Computed values

- diffusion of the Al self-interstitial along the metastable form of the coincidence interface of NiAl(110) with N-terminated wurtzite AlN(000-1), coincidence-site match of 8:11 surface cells, θ = 12.4°, AlN strain 3.7%, -2.7%: PBEsol (remark: the same calculation in r2SCAN missed its lab check; an idealized interface; the defect's lowest form includes an antisite, and might come apart; a path might leave an antisite behind; may depend on the cell's width; the clean interface may be only metastable) migration activation energy E_a,m parallel to [001] 2.97 eV, excess migration barrier over bulk for the easiest direction 1.19 eV, migration barrier in the easiest direction minus the bulk's, plus the segregation energy -4.42 eV
- ZrN (Fm-3m), Ru migration by the vacancy mechanism, on Zr's site, paired with a vacancy of Zr: PBEsol on r2SCAN geometries (remark: not checked against measurements; a lower path may be missing; activation energies built on it missed their lab check) E_m (3D) 2.99 eV, E_saddle,max (solute hops) − E_min (solute–vacancy pair) 2.99 eV
- Re2Al (I4/mmm, tetragonal), Al_Re–V_Re defect complex: r²SCAN (remark: this method missed its lab check on diffusion in compounds; a lower path may exist; uses lower magnetic states in which it wasn't relaxed) activation energy for migration along [001] 4.43 eV, Q∥c (formation plus migration), stoichiometric crystal at 300 °C 7.49 eV
- C54 titanium disilicide, vanadium–vacancy pair moving on the Ti sublattice, path: the lowest for long-range travel along one line: r²SCAN (remark: not checked against measurements) migration barrier 4.15 eV
- Si vacancy on Ni/Si-terminated fluorite NiSi2(331), lowest-energy termination, no surface reconstruction: RPBE (remark: the same calculation in r2SCAN missed its lab check on pure metals' adatoms; this ideal face wouldn't be stable in equilibrium) barrier height for migration along the [-110] direction 0.85 eV, migration energy perpendicular to [-110] 1.49 eV
- ditantalum carbide (P-3m1, trigonal), Ru interstitial migration: PBEsol on r2SCAN geometries (remark: not checked against measurements; a lower, disordered structure isn't counted) migration barrier within the (001) plane 2.47 eV, E_m (3D) 3.05 eV, solution energy at the highest saddle point, relative to bulk Ru 8.78 eV
- diffusion of the O vacancy along the (-111) twin boundary in monoclinic HfO2, q = +2 e: HSE06 (remark: not checked against measurements; no finite-size charge correction; the two grains differ in potential) migration activation energy E_a,m parallel to [101] 0.91 eV, in-plane migration barrier perpendicular to [101] 1.09 eV, excess migration barrier over bulk for the easiest direction 0.07 eV
- atomic silicon adsorbed on the Si-terminated (110) surface of RhSi in the B20 structure, lowest-energy termination, no surface reconstruction: RPBE (remark: the same calculation in r2SCAN missed its lab check on pure metals' adatoms) barrier height for migration along the [001] direction 0.71 eV, diffusion activation energy Q = E_f + E_m along [001], stoichiometric crystal at 300 °C 1.36 eV, migration energy perpendicular to [001] 0.82 eV, effective diffusion barrier across [001], formation energy plus migration barrier, stoichiometric crystal at 300 °C 1.47 eV
- TiB2 (P6/mmm), Al migration by the vacancy mechanism, on Ti's site, paired with a vacancy of Ti: r²SCAN (remark: not checked against measurements; activation energies built on it missed their lab check) migration barrier within the (001) plane 5.63 eV, upper bound on the migration barrier for three-dimensional diffusion 8.82 eV, E_saddle,max (solute hops) − E_min (solute–vacancy pair) 1.88 eV
- diffusion of the Al interstitial or interstitialcy along the Σ7 (321)[-111] symmetric tilt grain boundary in diamond-cubic Si, q = +1 e: HSE06 (remark: not checked against measurements; no finite-size charge correction) migration activation energy E_a,m parallel to [-111] 0.86 eV, migration activation energy E_a,m parallel to [1-45] 0.86 eV
- wurtzite aluminium nitride (P63mc, hexagonal), Ge–vacancy pair moving on the Al sublattice, path: the lowest for long-range travel within one plane, charge -2: r²SCAN (remark: not checked against measurements) migration barrier 2.46 eV
- fcc Ir (Fm-3m), Mo migration by the vacancy mechanism, path: the lowest for long-range travel, on Ir's site, paired with a vacancy of Ir: r²SCAN migration barrier 2.87 eV
- zirconium monocarbide (Fm-3m, cubic), Ru diffusion by exchange with a vacancy, substitutional on the C site, paired with V_C: HSE06 on r2SCAN geometries (remark: not checked against measurements; a hybrid on so coarse a k-mesh is unreliable in a metal; activation energies built on it missed their lab check) E_m (3D) 2.24 eV
- hafnium mononitride (Fm-3m, cubic), Au diffusion by exchange with a vacancy, substitutional on the N site, paired with V_N: optB86b-vdW on r2SCAN geometries (remark: not checked against measurements; activation energies built on it missed their lab check) E_m (3D) 3.43 eV, E_saddle,max (solute hops) − E_min (solute–vacancy pair) 3.41 eV
- 4H-carborundum, B–vacancy pair moving on the C sublattice, path: the lowest for long-range travel within one plane, charge +1: r²SCAN (remark: not checked against measurements) migration barrier 5.37 eV
- anatase (titania), F interstitial migration, path: the lowest for long-range travel within one plane, charge +1: HSE06 (remark: not checked against measurements) migration barrier 2.96 eV